With DFT (r2SCAN), we obtain for an O atom (bonded to 3 In; 2.58 Å from the defect) at interstitial H (charge +1; as a hydroxyl; nearest metals Zn at 2.4 Å, Ga at 2.5 Å, In at 2.7 Å, In at 2.7 Å and In at 3.0 Å) in non-crystalline In–Ga–Zn oxide with [In]:[Ga]:[Zn] = 5:1:6 (remark: such values missed their lab check; a learned potential made the glass; includes a lasting rearrangement of the glass) a quadrupole coupling C_Q of ¹⁷O of 4.32 MHz and a field-gradient asymmetry η of 0.78. With r2SCAN on HSE06 geometries, we obtain for the Mn-vacancy pair (Mn_Ga–v_Ga) in wurtzite GaN (#186) (charge -3, spin 2, about Cs symmetry, nucleus: Ga with 4 N at 1.92 to 1.96 Å, 3.24 Å from the atom with the most spin, mean of 2 alike) (remark: may be spin-contaminated; the isotropic part lacks core polarization; in a test radical the isotropic part was over 25% off the all-electron value) an isotropic ⁶⁹Ga hyperfine coupling a of 12.6 MHz and an axial ⁶⁹Ga hyperfine coupling b (A∥ = a + 2b) of 0.61 MHz. Calculations on an MFM capacitor at V = 0 (film: Pca21 Hf0.5Zr0.5O2 (001), both electrodes: TiN (111) with Ti termination) (8 cation planes thick, ordered alloy, rock-salt TiN strained to fit the film, abrupt single-domain model, polarization counted from cubic fluorite, with 1/2 F added for each outermost cation at its top interface, at the top electrode) with PBEsol with a finer k-mesh on r2SCAN+rVV10 geometries (remark: the same calculation in r2SCAN+rVV10 missed its lab check; sensitive to spin; includes any change in the interface's bonding) yield a change in the electron barrier on polarization switching (pointing away from the electrode minus toward it) of -0.12 eV. With DFT-PBEsol, we obtain for Cl diffusion along the coherent interface of Rh(111) with Ru(0001) (matched at 1:1 surface cells, rotated by 0°, Ru strained by -0.6% and -0.6%) (remark: the same calculation in r2SCAN missed its lab check; an idealized interface) a segregation energy from its most stable site in bulk Rh (negative if bound) of -0.10 eV.